Computed values

PBEsol + spin-orbit coupling predicts that ScIr3B (Pm-3m) has an EPC constant λ of 0.37, a percentage of the electron-phonon coupling constant λ from the three lowest branches of 43 %, a SC transition temperature (Tc) of 0.15 K, a T_c^aniso of 0.19 K, a McMillan superconducting critical temperature of 0.15 K and a superconducting transition temperature from the Allen–Dynes formula of 0.15 K.
r2SCAN predicts that the Sc-Mg-Cu compound Sc3MgCu2 (P4/mmm) has an EPC constant λ of 0.53, a percentage of the electron-phonon coupling constant λ from the three lowest branches of 62 %, a SC transition temperature (Tc) of 0.79 K, a T_c^aniso of 1.1 K, a McMillan superconducting critical temperature of 0.97 K and a superconducting transition temperature from the Allen–Dynes formula of 1.0 K.
r2SCAN predicts that yttrium copper antimonide (YCuSb2) (P4/nmm) has an EPC constant λ of 0.43, a percentage of the electron-phonon coupling constant λ from the three lowest branches of 31 %, a SC transition temperature (Tc) of 0.28 K, a T_c^aniso of 0.46 K, a McMillan superconducting critical temperature of 0.35 K and a superconducting transition temperature from the Allen–Dynes formula of 0.35 K.
r2SCAN predicts that SrPd2Ga5 (Immm) has an EPC constant λ of 0.53, a percentage of the electron-phonon coupling constant λ from the three lowest branches of 39 %, a SC transition temperature (Tc) of 0.94 K, a T_c^aniso of 0.95 K, a McMillan superconducting critical temperature of 1.1 K and a superconducting transition temperature from the Allen–Dynes formula of 1.1 K.
r2SCAN predicts that dysprosium palladium silicide (DyPd2Si2) (I4/mmm) has an EPC constant λ of 0.39, a percentage of the electron-phonon coupling constant λ from the three lowest branches of 33 %, a SC transition temperature with 4f magnetism ignored of 0.24 K, a superconducting transition temperature from an anisotropic calculation without 4f moments of 0.29 K, a McMillan T_c neglecting 4f magnetic moments of 0.29 K and an Allen-Dynes superconducting critical temperature in the absence of 4f moments of 0.29 K.
r2SCAN gives the Ca-Mg-Ga compound CaMg5Ga2 (Immm) an EPC constant λ of 0.31, a percentage of the electron-phonon coupling constant λ from the three lowest branches of 27 %, a SC transition temperature (Tc) of 0.00 K, a T_c^aniso of 0.00 K, a phonon-enhanced Sommerfeld coefficient of 8.7 mJ/(K² mol of formula units) and a sum of the spin-up and spin-down DOS at the Fermi energy of 0.35 per eV per atom.
r2SCAN predicts that the Ti-Ru-Zn compound Ti4Ru5Zn (P4/mmm) has an EPC constant λ of 0.29, a percentage of the electron-phonon coupling constant λ from the three lowest branches of 25 %, a SC transition temperature (Tc) of 0.00 K, a T_c^aniso of 0.13 K, a phonon-enhanced Sommerfeld coefficient of 13 mJ/(K² mol of formula units) and a sum of the spin-up and spin-down DOS at the Fermi energy of 0.43 per eV per atom.
r2SCAN predicts that the Ti-Mo compound TiMo4 (R-3m) has an EPC constant λ of 0.23, a percentage of the electron-phonon coupling constant λ from the three lowest branches of 25 %, a SC transition temperature (Tc) of 0.00 K, a T_c^aniso of 0.00 K, a phonon-enhanced Sommerfeld coefficient of 6.5 mJ/(K² mol of formula units) and a sum of the spin-up and spin-down DOS at the Fermi energy of 0.45 per eV per atom.
PBEsol gives D03 FeCo3 a minority-spin electron-phonon coupling constant λ of 1.46 and a minority-spin transport electron-phonon coupling constant of 1.46.
r2SCAN gives the Sr-Ag compound SrAg5 (P6/mmm) an EPC constant λ of 0.29, a percentage of the electron-phonon coupling constant λ from the three lowest branches of 32 %, a SC transition temperature (Tc) of 0.00 K, a T_c^aniso of 0.00 K, a phonon-enhanced Sommerfeld coefficient of 6.5 mJ/(K² mol of formula units) and a sum of the spin-up and spin-down DOS at the Fermi energy of 0.36 per eV per atom.
PBEsol gives the Fe-Ir compound Fe5Ir (P4/mmm) a minority-spin electron-phonon coupling constant λ of 0.67 and a minority-spin transport electron-phonon coupling constant of 0.67.
r2SCAN gives the Sc-Co-Ni-Al compound Sc2CoNiAl (Imm2) an EPC constant λ of 0.41, a percentage of the electron-phonon coupling constant λ from the three lowest branches of 27 %, a SC transition temperature (Tc) of 0.42 K, a T_c^aniso of 0.54 K, a McMillan superconducting critical temperature of 0.48 K and a superconducting transition temperature from the Allen–Dynes formula of 0.48 K.
r2SCAN predicts that the La-Mg-Au-Sn compound LaMg2AuSn (I4mm) has an EPC constant λ of 0.35, a percentage of the electron-phonon coupling constant λ from the three lowest branches of 42 %, a SC transition temperature (Tc) of 0.00 K, a T_c^aniso of 0.00 K, a phonon-enhanced Sommerfeld coefficient of 6.6 mJ/(K² mol of formula units) and a sum of the spin-up and spin-down DOS at the Fermi energy of 0.41 per eV per atom.
r2SCAN predicts that the Tm-Ni-Ga compound TmNiGa (Pnma) has an EPC constant λ of 0.48, a percentage of the electron-phonon coupling constant λ from the three lowest branches of 33 %, a SC transition temperature with 4f magnetism ignored of 0.59 K, a superconducting transition temperature from an anisotropic calculation without 4f moments of 0.64 K, a McMillan T_c neglecting 4f magnetic moments of 0.70 K and an Allen-Dynes superconducting critical temperature in the absence of 4f moments of 0.71 K.
PBEsol + spin-orbit coupling predicts that tin phosphide (SnP3) (R-3m) has an EPC constant λ of 0.44, a percentage of the electron-phonon coupling constant λ from the three lowest branches of 21 %, a SC transition temperature (Tc) of 0.62 K, a T_c^aniso of 0.79 K, a McMillan superconducting critical temperature of 0.78 K and a superconducting transition temperature from the Allen–Dynes formula of 0.79 K.
r2SCAN gives the Ca-Cu compound Ca2Cu (Pnma) an EPC constant λ of 0.18, a percentage of the electron-phonon coupling constant λ from the three lowest branches of 25 %, a SC transition temperature (Tc) of 0.00 K, a T_c^aniso of 0.00 K, a phonon-enhanced Sommerfeld coefficient of 5.5 mJ/(K² mol of formula units) and a sum of the spin-up and spin-down DOS at the Fermi energy of 0.66 per eV per atom.